RaPb3F8 (space group I4/mmm, #139) by r2SCAN -> electrons per atom (filled shells, Pb 6s) 1.9, band centre from the valence band top (filled shells, Pb 6s) -4.36 eV, electrons per atom (filled shells, Pb 6p) 0.7, band centre from the valence band top (filled shells, Pb 6p) -3.05 eV, electrons per atom (filled shells, F 2p) 5.7, band centre from the valence band top (filled shells, F 2p) -2.28 eV
VNiAl (space group Cmcm, #63) by r2SCAN -> electrons per atom (filled shells, V 3d) 4.0, band centre from the Fermi level (filled shells, V 3d) -1.70 eV, electrons per atom (filled shells, Ni 3d) 8.9, band centre from the Fermi level (filled shells, Ni 3d) -2.38 eV, electrons per atom (filled shells, Al 3p) 2.5, band centre from the Fermi level (filled shells, Al 3p) -3.86 eV
KCe2N3 (space group P6_3/mmc, #194) by r2SCAN -> electrons per atom (filled shells, N 2p) 3.9, band centre from the valence band top (filled shells, N 2p) -1.27 eV
CeMnIrSi2 (space group I-4m2, #119) by r2SCAN -> electrons per atom (filled shells, Ce 5d) 2.5, band centre from the Fermi level (filled shells, Ce 5d) -2.92 eV, electrons per atom (filled shells, Ce 4f) 1.1, band centre from the Fermi level (filled shells, Ce 4f) -0.46 eV, electrons per atom (filled shells, Mn 3d) 5.6, band centre from the Fermi level (filled shells, Mn 3d) -3.01 eV
Ti6Pd5Sb (space group Cmmm, #65) by r2SCAN -> electrons per atom (filled shells, Sb 5p) 3.7, band centre from the Fermi level (filled shells, Sb 5p) -4.30 eV
YbHg2 (space group P6/mmm) by r2SCAN -> electrons per atom (filled shells, Yb 5d) 2.3, band centre from the Fermi level (filled shells, Yb 5d) -3.08 eV, electrons per atom (filled shells, Yb 4f) 13.8, band centre from the Fermi level (filled shells, Yb 4f) -0.33 eV, electrons per atom (filled shells, Hg 5d) 9.9, band centre from the Fermi level (filled shells, Hg 5d) -7.74 eV
Y3Sc3NiTe2 (space group P-62m, #189) by r2SCAN -> electrons per atom (filled shells, Te 5s) 1.6, band centre from the Fermi level (filled shells, Te 5s) -12.76 eV, electrons per atom (filled shells, Te 5p) 4.5, band centre from the Fermi level (filled shells, Te 5p) -4.58 eV
ScRhF6 (space group R-3, #148) by r2SCAN -> electrons per atom (filled shells, Sc 3d) 1.0, band centre from the valence band top (filled shells, Sc 3d) -4.85 eV, electrons per atom (filled shells, Rh 4d) 7.0, band centre from the valence band top (filled shells, Rh 4d) -1.74 eV, electrons per atom (filled shells, F 2p) 5.6, band centre from the valence band top (filled shells, F 2p) -4.24 eV
La3AuAl3 (space group C2/m, #12) by r2SCAN -> electrons per atom (filled shells, La 5d) 2.1, band centre from the Fermi level (filled shells, La 5d) -1.63 eV, electrons per atom (filled shells, La 4f) 0.1, band centre from the Fermi level (filled shells, La 4f) -1.16 eV, electrons per atom (filled shells, Au 5d) 9.5, band centre from the Fermi level (filled shells, Au 5d) -4.95 eV
CaCoTeO6 (space group C2) by r²SCAN+U -> electrons per atom (filled shells, Co 3d) 6.9, band centre from the valence band top (filled shells, Co 3d) -3.33 eV, electrons per atom (filled shells, Te 5s) 0.7, band centre from the valence band top (filled shells, Te 5s) -9.18 eV, electrons per atom (filled shells, Te 5p) 1.2, band centre from the valence band top (filled shells, Te 5p) -5.25 eV
VSbF5 (space group C2/c) by r²SCAN+U -> electrons per atom (filled shells, V 3d) 3.4, band centre from the valence band top (filled shells, V 3d) -0.80 eV, electrons per atom (filled shells, Sb 5s) 1.7, band centre from the valence band top (filled shells, Sb 5s) -8.44 eV, electrons per atom (filled shells, Sb 5p) 1.1, band centre from the valence band top (filled shells, Sb 5p) -7.52 eV
ScTi (space group Pmmn) by r2SCAN -> electrons per atom (filled shells, Sc 3d) 1.9, band centre from the Fermi level (filled shells, Sc 3d) -0.96 eV, electrons per atom (filled shells, Ti 3d) 2.9, band centre from the Fermi level (filled shells, Ti 3d) -1.08 eV
YHfP2 (space group R-3m, #166) by r2SCAN -> electrons per atom (filled shells, Y 4d) 2.1, electrons per atom (filled shells, Hf 5d) 2.9, electrons per atom (filled shells, P 3p) 3.9, band centre from the Fermi level (filled shells, P 3p) -3.74 eV
Ca2Ni4ZnSn3 (space group P-4m2, #115) by r2SCAN -> electrons per atom (filled shells, Ni 3d) 9.0, band centre from the Fermi level (filled shells, Ni 3d) -1.70 eV, electrons per atom (filled shells, Zn 3d) 10, band centre from the Fermi level (filled shells, Zn 3d) -7.28 eV, electrons per atom (filled shells, Sn 5s) 1.6, band centre from the Fermi level (filled shells, Sn 5s) -7.81 eV
BiCuO3 (space group Pnma, #62) by r2SCAN -> electrons per atom (filled shells, O 2p) 5.0, band centre from the valence band top (filled shells, O 2p) -2.90 eV
K6U5V2O23 (space group P2_1/c, #14) by r2SCAN -> electrons per atom (filled shells, V 3d) 2.9, band centre from the valence band top (filled shells, V 3d) -3.52 eV, electrons per atom (filled shells, O 2p) 4.6, band centre from the valence band top (filled shells, O 2p) -2.43 eV
YMg2Pd4Zn (space group R-3m, #166) by r2SCAN -> electrons per atom (filled shells, Y 4d) 2.1, band centre from the Fermi level (filled shells, Y 4d) -2.74 eV, electrons per atom (filled shells, Pd 4d) 9.5, band centre from the Fermi level (filled shells, Pd 4d) -3.26 eV, electrons per atom (filled shells, Zn 3d) 10, band centre from the Fermi level (filled shells, Zn 3d) -7.28 eV
MAX-phase V2GaC by r2SCAN -> electrons per atom (filled shells, V 3d) 3.9, band centre from the Fermi level (filled shells, V 3d) -2.68 eV, electrons per atom (filled shells, Ga 4s) 1.2, band centre from the Fermi level (filled shells, Ga 4s) -6.63 eV, electrons per atom (filled shells, Ga 4p) 2.3, band centre from the Fermi level (filled shells, Ga 4p) -3.52 eV
Ba6Bi4O (space group P4/mnc, #128) by r²SCAN+rVV10 -> electrons per atom (filled shells, O 2p) 5.3, band centre from the valence band top (filled shells, O 2p) -3.31 eV
C10H21NO7 (space group P2_1, #4) by r²SCAN+rVV10 -> electrons per atom (filled shells, C 2p) 2.7, band centre from the valence band top (filled shells, C 2p) -4.96 eV, electrons per atom (filled shells, H 1s) 0.6, band centre from the valence band top (filled shells, H 1s) -5.24 eV, electrons per atom (filled shells, O 2p) 4.7, band centre from the valence band top (filled shells, O 2p) -3.51 eV
NaLaMgTeO6 (space group P21/m) by r2SCAN -> electrons per atom (filled shells, La 5d) 1.1, band centre from the valence band top (filled shells, La 5d) -2.43 eV, electrons per atom (filled shells, La 4f) 0.2, band centre from the valence band top (filled shells, La 4f) -1.50 eV, electrons per atom (filled shells, Te 5s) 0.6, band centre from the valence band top (filled shells, Te 5s) -8.95 eV
KAlF4 (space group P4/mbm, #127) by r2SCAN -> electrons per atom (filled shells, K 3p) 6.0, band centre from the valence band top (filled shells, K 3p) -9.52 eV, electrons per atom (filled shells, Al 3p) 0.5, band centre from the valence band top (filled shells, Al 3p) -3.42 eV, electrons per atom (filled shells, F 2p) 5.7, band centre from the valence band top (filled shells, F 2p) -1.64 eV
La2Pd3AlSi4 (space group P-4m2) by r2SCAN -> electrons per atom (filled shells, La 5d) 2.3, band centre from the Fermi level (filled shells, La 5d) -2.73 eV, electrons per atom (filled shells, La 4f) 0.2, band centre from the Fermi level (filled shells, La 4f) -1.99 eV, electrons per atom (filled shells, Pd 4d) 9.2, band centre from the Fermi level (filled shells, Pd 4d) -4.12 eV
Sc3AuCN (space group P-3m1, #164) by r2SCAN -> electrons per atom (filled shells, Sc 3d) 1.7, band centre from the Fermi level (filled shells, Sc 3d) -2.65 eV, electrons per atom (filled shells, Au 5d) 9.7, band centre from the Fermi level (filled shells, Au 5d) -4.98 eV, electrons per atom (filled shells, C 2p) 3.5, band centre from the Fermi level (filled shells, C 2p) -1.63 eV
Sr2Zn4GaAl3 (space group P-4m2) by r2SCAN -> electrons per atom (filled shells, Al 3p) 3.1, band centre from the Fermi level (filled shells, Al 3p) -2.30 eV
ScRhPdGa (space group I-4m2, #119) by r2SCAN -> electrons per atom (filled shells, Sc 3d) 1.8, band centre from the Fermi level (filled shells, Sc 3d) -2.88 eV, electrons per atom (filled shells, Rh 4d) 8.4, band centre from the Fermi level (filled shells, Rh 4d) -2.72 eV, electrons per atom (filled shells, Pd 4d) 9.2, band centre from the Fermi level (filled shells, Pd 4d) -3.95 eV
LiSrGaP2 (space group C2/m, #12) by r2SCAN -> electrons per atom (filled shells, Ga 4s) 1.0, band centre from the valence band top (filled shells, Ga 4s) -7.32 eV, electrons per atom (filled shells, Ga 4p) 2.0, electrons per atom (filled shells, P 3p) 4.4, band centre from the valence band top (filled shells, P 3p) -2.16 eV
FeUCl6 (space group C2/m, #12) by r²SCAN+U+rVV10 -> electrons per atom (filled shells, Fe 3d) 6.2, band centre from the valence band top (filled shells, Fe 3d) -4.41 eV, electrons per atom (filled shells, U 6d) 2.1, electrons per atom (filled shells, U 5f) 2.8, band centre from the valence band top (filled shells, U 5f) -0.84 eV, electrons per atom (filled shells, Cl 3p) 5.4
TlBa2SbS5 (space group Cmc2_1, #36) by r²SCAN+rVV10 -> electrons per atom (filled shells, Tl 6s) 1.2, band centre from the valence band top (filled shells, Tl 6s) -6.91 eV, electrons per atom (filled shells, Tl 6p) 1.5, electrons per atom (filled shells, Ba 5p) 6.0, band centre from the valence band top (filled shells, Ba 5p) -12.42 eV, electrons per atom (filled shells, Sb 5s) 1.9
La5In2Sb (space group I4/mcm, #140) by r2SCAN -> electrons per atom (filled shells, In 5p) 2.1, band centre from the Fermi level (filled shells, In 5p) -1.29 eV, electrons per atom (filled shells, Sb 5s) 1.5, band centre from the Fermi level (filled shells, Sb 5s) -9.43 eV, electrons per atom (filled shells, Sb 5p) 3.7, band centre from the Fermi level (filled shells, Sb 5p) -2.77 eV
Ta2V11 (space group R-3m) by r2SCAN -> electrons per atom (filled shells, Ta 5d) 4.0, band centre from the Fermi level (filled shells, Ta 5d) -1.62 eV, electrons per atom (filled shells, V 3d) 4.0, band centre from the Fermi level (filled shells, V 3d) -1.32 eV
PbGa2O4 (space group Ama2, #40) by r2SCAN -> electrons per atom (filled shells, Ga 4p) 0.8, band centre from the valence band top (filled shells, Ga 4p) -3.27 eV, electrons per atom (filled shells, O 2p) 5.0, band centre from the valence band top (filled shells, O 2p) -2.17 eV